DFT results

Cu2Al3 (P-3m1), interstitial Cl, having pushed one Cu off its site
functional: DFT-r2SCAN
remark: not checked against measurements; a lower pair with a displaced host atom isn't counted
formation energy relative to that of Cl's most stable site (extreme Cu-rich limit, where a native defect costs no energy): 0.03 eV
formation energy relative to that of Cl's most stable site (extreme Al-rich limit, where a native defect costs no energy): 0.34 eV
formation energy relative to that of Cl's most stable site (chemical potentials midway between their two extremes): 0.10 eV

Al₃Y (No. 194), interstitial chlorine complexed with a vacant yttrium site (Clᵢ–Va_Y)
functional: DFT-r2SCAN
remark: not checked against measurements
formation energy relative to that of Cl's most stable site (extreme Al-rich limit, where a native defect costs no energy): 0.00 eV
formation energy relative to that of Cl's most stable site (extreme Y-rich limit, where a native defect costs no energy): 4.37 eV
formation energy relative to that of Cl's most stable site (chemical potentials midway between their two extremes): 2.01 eV